Crystal, Symmetry, System, Method, Remark, E_f [eV/atom], experiment
CaWSe₂O₂, "I4₁, #80", -, DFT-PBEsol, -, -1.50, -
Hf2PdAl3, R-3m, -, WC, doubtful: it includes the strain energy of another functional's geometry, -0.63, -
NiCu₇, "Fm-3m, #225", -, DFT-HSE06, -, 0.03, -
NiB₄, "R-3m, #166", -, DFT (LDA), -, -0.07, -
In₂AlGa₃As₆, "P1, #1", -, DFT-HSE06, doubtful: it includes the strain energy of another functional's geometry, -0.45, -
Cd₂Mg₃ZnSe₆, "P1, #1", -, vdW-DF-cx, -, -0.93, -
PdNiBi, "P-62m, #189", -, DFT-HSE06, -, -0.14, -
Cu2Si, Cmcm, -, DFT-PBEsol, -, -0.06, -
V₂Al, "Cmcm, #63", -, r2SCAN+D3(BJ), -, -0.20, -
Cd4SSe2Te, I-4, -, GAM, doubtful: it includes the strain energy of another functional's geometry, -0.44, -
AlPS₃, "C2/m, #12", -, PBEsol+D3, doubtful: it includes the strain energy of another functional's geometry, -0.66, -
NiAs-type vanadium phosphide, "P6₃/mmc, #194", started as NiAs type, RPA@r2SCAN, -, -0.84, formation enthalpy -255.2 kJ/mol (298 K)
ScGaAl2N4, P2/m, -, DFT-r2SCAN, -, -1.29, -
Hf₂ZrAl₆, "P6/mmm, #191", -, DFT-PBEsol, -, -0.38, -
K₂CdHgSb₂, "P-6m2, #187", -, mBEEF, -, -0.50, -
CuFeSb, "P4/nmm, #129", -, DFT-r2SCAN, -, 0.05, -